Calculated properties

F⁻-mediated splitting of GeH(SiH3)2-OH (SiGe model cluster) at its Ge–O bond under aqueous conditions, 3 additional explicit H₂O, etchant at 1 mol L⁻¹, associative reaction path by PBE0-D3(BJ)/SMD//B3LYP-D4 (remark: this method missed its lab check; in ωB97M-V/SMD it lies below a neighboring minimum, so is no barrier from that side) → ΔG(TS2, Ge–O cleavage + 2 H transfers) vs. separated reactants at 25 °C 83.5 kJ/mol
the aqueous cleavage of the In-P bond of In(OH)2(H2O)-PH2 (a cluster model of InP) by water, 6 further explicit waters, in pure water, hydrolysis by r2SCAN-D4/SMD//B3LYP-D4 (remark: this method missed its lab check; in ωB97M-V/SMD it lies below a neighboring minimum, so is no barrier from that side; includes the metal's uptake of water; the metal may hold too few waters) → Gibbs free energy change ΔG on going from the separated reactants to the second TS (In–P scission) at 25 °C 7.1 kJ/mol
aqueous cleavage of the Si-Cl bond of Si(SiH3)3-Cl (a cluster model of silicon after a halogen's etch) by HO2⁻ (keeping its O-O bond), 3 additional explicit H₂O, etchant at 1 mol L⁻¹, associative reaction path by r2SCAN-D4/SMD//B3LYP-D4 (remark: this method missed its lab check; no saddle was found, so a constrained structure stands in for it; in ωB97M-V/SMD it lies below a neighboring minimum, so is no barrier from that side) → Gibbs free energy change ΔG on going from the separated reactants to the second TS (Si–Cl scission) at 25 °C -51.7 kJ/mol
aqueous Ge–H oxidation reaction between CH3C(O)OOH and the Ge(GeH3)2F-H cluster model of Ge, 3 additional explicit water molecules, 1 M etchant, stepwise oxidation by LC-ωPBE-D3(BJ)/SMD//B3LYP-D4 (remark: this method missed its lab check) → Gibbs energy of the second transition state relative to the separated reactants (Ge-O forms, H-O forms, Ge-H breaks and O-O breaks, 25 °C) 147.1 kJ/mol
aqueous cleavage of the Si-O bond of Si(OH)3-OAs(OH)2 (a cluster model of arsenic-doped oxide) by HF with HCl, with 3 extra water molecules treated explicitly, 1 mol L⁻¹ preassembled etchant, via an associative pathway by PBE0-D3(BJ)/SMD//B3LYP-D4 (remark: this method missed its lab check; in ωB97M-V/SMD it lies below a neighboring minimum, so is no barrier from that side) → ΔG of TS2 vs. separated reactants (H transfer, 25 °C) 31.7 kJ/mol, G(TS3, H transfer) − G(isolated reactants) at 25 °C 34.2 kJ/mol
F⁻-mediated splitting of Si(GeH3)(OH)2-GeH3 (SiGe model cluster) at its Si–Ge bond under aqueous conditions, no further explicit waters, etchant at 1 mol/L, associative path by DLPNO-CCSD(T)/CBS//B3LYP-D4 plus ωB97M-V/SMD solvation (remark: this method missed its lab check; in ωB97M-V/SMD it lies below a neighboring minimum, so is no barrier from that side; with so few waters the separated reactants lie too high, so the etchant seems too reactive) → Gibbs free energy change ΔG on going from the separated reactants to the second TS (Si–Ge scission) at 25 °C -61.8 kJ/mol
F⁻-mediated splitting of Y(OH)2(H2O)-OY(OH)2(H2O) (Y2O3 model cluster) at its Y–O bond under aqueous conditions, 3 extra explicit H2O, [etchant] = 1 M, incoming ligand coordinates to the metal first by LC-ωPBE-D3(BJ)/SMD//B3LYP-D4 (remark: this method missed its lab check; in ωB97M-V/SMD it lies below a neighboring minimum, so is no barrier from that side; includes the metal's uptake of water; the metal may hold too few waters; forms with a further bridge, which can be much lower, were left out) → Gibbs free energy of TS2 (Y–O bond cleavage with H transfer) relative to the separated reactants at 25 °C -39.9 kJ/mol
the aqueous cleavage of the Si-O bond of Si(GeH3)3-OH (a cluster model of SiGe) by HF2⁻, 3 further explicit waters, etchant at 1 mol/L, associative path by LC-ωPBE-D3(BJ)/SMD//B3LYP-D4 (remark: this method missed its lab check; in ωB97M-V/SMD it lies below a neighboring minimum, so is no barrier from that side) → Gibbs free energy of TS2 (Si–O bond cleavage with H transfer) relative to the separated reactants at 25 °C 40.0 kJ/mol
aqueous cleavage of the Si-C bond of SiH-CH2 at a corner of the cage Si4(CH2)6, whose other corners bear H (a cluster model of SiC) by acid hydrolysis with H3O⁺, 1 M etchant, +3 explicit H2O, dissociative route by ωB97M-V/SMD//B3LYP-D4 (remark: this method missed its lab check; in ωB97M-V/SMD it lies below a neighboring minimum, so is no barrier from that side; probably too high, as the hydronium must stay beside the bond) → Gibbs energy of the second transition state relative to the separated reactants (Si-C breaks, 25 °C) 160.4 kJ/mol
the aqueous cleavage of the Sn-O bond of Sn(OH)3-OSn(OH)3 (a cluster model of SnO2) by H3PO4, 2 further explicit waters, etchant at 1 mol/L, a path on which the metal first binds the new group by ωB97M-V/C-PCM//B3LYP-D4 (remark: this method missed its lab check; no saddle was found, so a constrained structure stands in for it; includes the metal's uptake of water; the metal may hold too few waters; forms with a further bridge, which can be much lower, were left out) → ΔG_TS2 relative to the free reactants (Sn-O bond forming, T = 25 °C) -97.5 kJ/mol, G_rel of the 3rd TS (Sn-O bond-breaking step, T = 25 °C, zero at isolated reactants) -63.6 kJ/mol
H3PO4-induced splitting of SiF3-OSi(OH)3 (SiO2 model cluster) at its Si–O bond under aqueous conditions, no further explicit waters, etchant at 1 mol/L, associative path by PBE0-D3(BJ)/SMD//B3LYP-D4 (remark: this method missed its lab check; in ωB97M-V/SMD it lies below a neighboring minimum, so is no barrier from that side) → ΔG of TS2 vs. separated reactants (H transfer, 25 °C) 40.3 kJ/mol
the aqueous cleavage of the Si-P bond of SiH2(OH)-PH2 (a cluster model of phosphorus-doped silicon) by acid hydrolysis with H3O⁺, 3 further explicit waters, etchant at 1 mol/L, direct path with no adduct by DLPNO-CCSD(T)/CBS//B3LYP-D4 plus ωB97M-V/SMD solvation (remark: this method missed its lab check; no saddle was found, so a constrained structure stands in for it; probably too high, as the hydronium must stay beside the bond) → Gibbs energy of the second transition state relative to the separated reactants (Si-O forms, Si-P breaks and H transfer, 25 °C) 59.9 kJ/mol
the aqueous oxidation of the Ga-Sb bond of Ga(OH)2(H2O)-SbH2 (a cluster model of GaSb) by Br2, 3 further explicit waters, etchant at 1 mol/L, multistep oxidation by ωB97M-V/C-PCM//B3LYP-D4 (remark: this method missed its lab check; no saddle was found, so a constrained structure stands in for it; includes the metal's uptake of water; the metal may hold too few waters) → ΔG_TS2 relative to the free reactants (Sb-Br bond forming, T = 25 °C) -149.9 kJ/mol
Ge-N bond-breaking reaction in wet etching of an oxidized germanium nitride surface (modeled as the cluster GeF3-NH2) by aqueous OH⁻, 3 additional explicit H₂O, etchant at 1 mol L⁻¹, associative reaction path by LC-ωPBE-D3(BJ)/SMD//B3LYP-D4 (remark: this method missed its lab check; in ωB97M-V/SMD it lies below a neighboring minimum, so is no barrier from that side) → ΔG_TS2 relative to the free reactants (Ge-O bond forming, T = 25 °C) -59.7 kJ/mol
aqueous-phase water attack that cleaves the Si-O bond of a low-k carbon-doped oxide model (the Si(CH3)2(OH)-OH cluster), 3 additional explicit water molecules, pure water, associative mechanism by ωB97M-V/SMD//B3LYP-D4 (remark: this method missed its lab check; in ωB97M-V/SMD it lies below a neighboring minimum, so is no barrier from that side) → ΔG of TS2 vs. separated reactants (H transfer, 25 °C) 122.6 kJ/mol, G(TS3, H transfer) − G(isolated reactants) at 25 °C 125.8 kJ/mol
aqueous scission of the silicon–oxygen bond in Si(OSiH3)F2-OSiH3 (a molecular model for SiO2) by H3PO4 in the presence of H3O⁺, with 3 extra water molecules treated explicitly, 1 mol L⁻¹ preassembled etchant, via an associative pathway by r2SCAN-D4/SMD//B3LYP-D4 (remark: this method missed its lab check; in ωB97M-V/SMD it lies below a neighboring minimum, so is no barrier from that side) → ΔG of TS2 vs. separated reactants (H transfer, 25 °C) 49.3 kJ/mol
H2F3⁻ attack on a SiF3-OSiH3 cluster representing SiO2 with Si–O bond rupture in aqueous medium, 3 additional explicit H₂O, etchant at 1 mol L⁻¹, associative reaction path by PBE0-D3(BJ)/SMD//B3LYP-D4 (remark: this method missed its lab check) → Gibbs free energy of TS2 (Si–F bond formation and 4 H transfers) relative to the separated reactants at 25 °C 16.9 kJ/mol, ΔG(IM2) relative to isolated reactants (adduct, T = 25 °C) -26.1 kJ/mol, G_rel of the 3rd TS (Si-O bond-breaking step, T = 25 °C, zero at isolated reactants) -6.4 kJ/mol
splitting of the Si–Br bond in Si(SiH3)3–Br (a cluster mimicking Si after halogen-based etching) on reaction with NH3 under aqueous conditions, 3 additional explicit H₂O, etchant at 1 mol L⁻¹, associative reaction path by r2SCAN-D4/SMD//B3LYP-D4 (remark: this method missed its lab check; no saddle was found, so a constrained structure stands in for it) → Gibbs free energy change ΔG on going from the separated reactants to the second TS (Si–Br scission) at 25 °C 26.3 kJ/mol
H3PO4-induced splitting of Si(OH)F2-OSiH3 (SiO2 model cluster) at its Si–O bond under aqueous conditions, 6 additional explicit H₂O, etchant at 1 mol L⁻¹, associative reaction path by PBE0-D3(BJ)/SMD//B3LYP-D4 (remark: this method missed its lab check; in ωB97M-V/SMD it lies below a neighboring minimum, so is no barrier from that side) → ΔG of TS2 vs. separated reactants (H transfer, 25 °C) 47.6 kJ/mol, G_rel of the 3rd TS (Si-O bond-breaking step, T = 25 °C, zero at isolated reactants) 51.8 kJ/mol
aqueous HF + H3O⁺ etch step on an oxidized Ge nitride surface (cluster GeF3-NH2, Ge-N bond broken), with 3 extra water molecules treated explicitly, 1 mol L⁻¹ preassembled etchant, via an associative pathway by PBE0-D3(BJ)/SMD//B3LYP-D4 (remark: this method missed its lab check; in ωB97M-V/SMD it lies below a neighboring minimum, so is no barrier from that side) → ΔG of TS2 vs. separated reactants (H transfer, 25 °C) -11.3 kJ/mol
oxidative attack of ClO⁻ on the Si–Si bond of the SiHF2–SiH3 cluster model of Si in water, 3 additional explicit water molecules, 1 M etchant, stepwise oxidation by ωB97M-V/C-PCM//B3LYP-D4 (remark: this method missed its lab check; no saddle was found, so a constrained structure stands in for it) → ΔG of TS2 relative to the separated reactants (Si–O formation and Si–O cleavage, 25 °C) 29.3 kJ/mol
Si–N bond cleavage by aqueous H2F3⁻ in the silicon nitride cluster model SiH(OH)2-NHSiH3, 3 additional explicit H₂O, etchant at 1 mol L⁻¹, associative reaction path by ωB97M-V/C-PCM//B3LYP-D4 (remark: this method missed its lab check; in ωB97M-V/SMD it lies below a neighboring minimum, so is no barrier from that side) → Gibbs free energy change ΔG on going from the separated reactants to the second TS (Si–N scission) at 25 °C -4.9 kJ/mol
aq. H2O2 oxidation of Ge(OH)F2-SiH3 (Ge-Si bond, SiGe cluster model), 3 additional explicit water molecules, 1 M etchant, stepwise oxidation by ωB97M-V/SMD//B3LYP-D4 (remark: this method missed its lab check; in ωB97M-V/SMD it lies below a neighboring minimum, so is no barrier from that side) → ΔG of TS2 vs. separated reactants (H transfer, 25 °C) -36.3 kJ/mol
the aqueous cleavage of the Ge-N bond of GeF3-NH2 (a cluster model of the oxidised surface of a nitride of Ge) by HCl, 3 further explicit waters, etchant at 1 mol/L, its parts already together, associative path by ωB97M-V/SMD//B3LYP-D4 (remark: this method missed its lab check; in ωB97M-V/SMD it lies below a neighboring minimum, so is no barrier from that side) → ΔG of TS2 vs. separated reactants (H transfer, 25 °C) -26.2 kJ/mol
rupture of the Si–N bond of Si(OSiH3)3-NHSiH3 (a model cluster for silicon oxynitride) by a water molecule with the aid of NH3 in aqueous solution, 3 additional explicit H₂O, etchant at 1 mol L⁻¹, associative reaction path by PBE0-D3(BJ)/SMD//B3LYP-D4 (remark: this method missed its lab check; in ωB97M-V/SMD it lies below a neighboring minimum, so is no barrier from that side) → ΔG of TS2 vs. separated reactants (H transfer, 25 °C) 49.9 kJ/mol
aqueous-phase Si–Cl bond breaking induced by the HF2⁻ ion in SiH(SiH3)2–Cl (model cluster for halogen-etched silicon), 3 additional explicit H₂O, etchant at 1 mol L⁻¹, associative reaction path by r2SCAN-D4/SMD//B3LYP-D4 (remark: this method missed its lab check; no saddle was found, so a constrained structure stands in for it) → Gibbs free energy change ΔG on going from the separated reactants to the second TS (Si–Cl scission) at 25 °C -3.4 kJ/mol
the aqueous cleavage of the Si-N bond of Si(NH2)2-NH in the ring Si(NH2)2NH(SiH2NH) (a cluster model of silicon nitride) by water (helped by H3PO4), 3 further explicit waters, etchant at 1 mol/L, associative path by PBE0-D3(BJ)/SMD//B3LYP-D4 (remark: this method missed its lab check; in ωB97M-V/SMD it lies below a neighboring minimum, so is no barrier from that side) → ΔG of TS2 vs. separated reactants (H transfer, 25 °C) -20.4 kJ/mol, G(TS4) − G(separated reactants) for H transfer at 25 °C -69.7 kJ/mol, ΔG(TS5) vs. separated reactants (H transfer, 25 °C) -89.6 kJ/mol
Si–N bond cleavage in the silicon nitride cluster model Si(NHSiH3)F2-NHSiH3 by two HF molecules in aqueous solution, with 3 extra water molecules treated explicitly, 1 mol L⁻¹ preassembled etchant, via an associative pathway by r2SCAN-D4/SMD//B3LYP-D4 (remark: this method missed its lab check; in ωB97M-V/SMD it lies below a neighboring minimum, so is no barrier from that side) → ΔG of TS2 vs. separated reactants (H transfer, 25 °C) 3.1 kJ/mol, G(TS3, H transfer) − G(isolated reactants) at 25 °C 2.1 kJ/mol, Gibbs free energy of TS4 (Si–O bond formation) relative to the separated reactants at 25 °C 10.9 kJ/mol
Si-C bond oxidation of Si(OH)F2-CH2SiH3 (cluster model for SiC or SiCO) by aqueous HO2⁻, 3 additional explicit water molecules, 1 M etchant, stepwise oxidation by ωB97M-V/C-PCM//B3LYP-D4 (remark: this method missed its lab check; probably too high, as this functional overestimates saddles with a long O-O bond) → Gibbs energy of the second transition state relative to the separated reactants (C-O forms, Si-C breaks and O-O breaks, 25 °C) 80.0 kJ/mol
NH3-facilitated water attack on cluster-modeled SiGe (Si(OH)3-GeH3) with Si-Ge bond rupture in an aqueous medium, 3 additional explicit H₂O, etchant at 1 mol L⁻¹, associative reaction path by PBE0-D3(BJ)/SMD//B3LYP-D4 (remark: this method missed its lab check; in ωB97M-V/SMD it lies below a neighboring minimum, so is no barrier from that side) → ΔG of TS2 vs. separated reactants (H transfer, 25 °C) 48.2 kJ/mol, G_rel of the 3rd TS (Si-Ge bond-breaking step, T = 25 °C, zero at isolated reactants) 41.9 kJ/mol
F⁻-mediated splitting of WO2(OH)-OWO2OH (WO3 model cluster) at its W–O bond under aqueous conditions, 3 extra explicit H2O, [etchant] = 1 M, incoming ligand coordinates to the metal first by LC-ωPBE-D3(BJ)/SMD//B3LYP-D4 (remark: this method missed its lab check; no saddle was found, so a constrained structure stands in for it; includes the metal's uptake of water; the metal may hold too few waters; forms with a further bridge, which can be much lower, were left out) → Gibbs free energy change ΔG on going from the separated reactants to the second TS (W–O scission) at 25 °C -38.7 kJ/mol
F⁻-mediated splitting of Si(OSiH3)F2-OSiH3 (SiO2 model cluster) at its Si–O bond under aqueous conditions, associative path, 1 extra explicit water, 1 M etchant by r2SCAN-D4/SMD//B3LYP-D4 (remark: this method missed its lab check; in ωB97M-V/SMD it lies below a neighboring minimum, so is no barrier from that side; with so few waters the separated reactants lie too high, so the etchant seems too reactive) → ΔG_TS2 relative to the free reactants (Si-O bond forming, T = 25 °C) -26.9 kJ/mol